Computed values

crystal & symmetry & system & method & remark & result \\
\hline
ordered Mg$_{0.5}$Zn$_{0.5}$Sb$_{2}$ (010) & F222 & - & r²SCAN & - & surface formation energy 0.32 J/m² \\
ordered Mg$_{0.875}$Zn$_{0.125}$O & Fm$\bar{3}$m & - & HSE & - & atomic volume 9.3 Å^3/atom \\
Sr$_{2}$NiH$_{6}$ & Cmce & - & r²SCAN & - & G-modulus 35 GPa; Young's modulus (Y) 83 GPa \\
SrIr$_{2}$O$_{6}$ & P$\bar{3}$1m & temperature: 300 & Boltzmann equation in PET-OMat, on a structure that the potential relaxed and DFT didn't & without scattering by spins & average phonon thermal conductivity at 300 K from Boltzmann transport with an ML potential 7.06 W m-1 K-1; MLIP-BTE lattice thermal conductivity κ$_{L}$ in the best-conducting direction at 300 K 9.18 W m-1 K-1; κ$_{L}$ along the lowest-κ direction at 300 K (MLIP, BTE) 2.81 W m-1 K-1; lattice thermal conductivity anisotropy ratio κ$_{max}$/κ$_{min}$ at 300 K (BTE, machine-learned potential) 3.27; mean phonon thermal conductivity κ$_{ph}$ at 300 K for isotopically pure material (Boltzmann transport, machine-learned force field) 7.08 W m-1 K-1; a-axis lattice thermal conductivity at 300 K (BTE, machine-learned potential) 9.18 W m-1 K-1 \\